DFT results

Compound & Space group & Case & Theory & V/N [A^3/atom] \\
\hline
Ag3Zn3Ge2 & #25 & +2.4% equibiaxial strain in (001) & r2SCAN+D3(BJ)-ATM & 17 \\
ordered NbAs0.25P0.75 & #5 & under uniaxial strain of -2% in the [010] direction & MACE-MPA-0 (machine-learned potential) & 16 \\
Ag2PdSn & #6 & - & r2SCAN+rVV10 & 18 \\
Cd3Se2Te & Cmc21 & - & DFT-PBEsol & 30 \\